PBEsol predicts that H substituting for F in rutile MgF2 (space group P42/mnm) (1 in 16) has a cell length a of 4.634 Å, a length of lattice vector c of 3.060 Å, a ⟨d_NN⟩ (dopant site, 3-fold coordination) of 1.973 Å and a volume change per atom of -0.285 %.

PBE+D3(BJ) gives a N dopant on a S site (NS) (site 3 of 3) in trigonal WMoS3Te (space group P3m1) (1 in 12) a cell length a of 3.219 Å, a length of lattice vector c of 12.42 Å, a ⟨d_NN⟩ (dopant site, 3-fold coordination) of 2.033 Å and a volume change per atom of -1.511 %.

PBEsol gives Hf substituting for Zr in ZrTiH4 (space group C2/m) (1 in 4) a cell length a of 5.417 Å, a cell length b of 3.348 Å, a length of lattice vector c of 5.405 Å, a ⟨d_NN⟩ (dopant site, 8-fold coordination) of 2.004 Å and a volume change per atom of -0.762 %.

PBE gives a Mg dopant on a Si site (MgSi) (site 3 of 8) in monoclinic GeSi2 (space group Cm) (6.25% Mg) a cell length a of 20.56 Å, a cell length b of 3.917 Å, a length of lattice vector c of 6.548 Å, a ⟨d_NN⟩ (dopant site, 4-fold coordination) of 2.599 Å and a volume change per atom of 2.139 %.

PBEsol gives GaAlN2 (space group P3m1) a cell length a of 3.147 Å, a length of lattice vector c of 10.18 Å, a ρ of 4.744 g/cm3, a mean NN distance of 1.911 Å and a smallest interatomic separation of 1.898 Å.

PBE predicts that LiAgTa2O6 (space group R3) has a cell length a of 5.412 Å and a length of lattice vector c of 13.98 Å.

r²SCAN predicts that trigonal Pb2SnSe3 (space group P-3m1) has a cell length a of 4.332 Å and a length of lattice vector c of 10.63 Å.

PBE+D3(BJ) predicts that a Hg dopant on a Ga site (HgGa) (site 2 of 4) in trigonal Ga4TeSe3 (space group P3m1) (1 in 16) has a cell length a of 3.831 Å, a length of lattice vector c of 16.33 Å, a ⟨d_NN⟩ (dopant site, 4-fold coordination) of 2.773 Å and a volume change per atom of 0.099 %.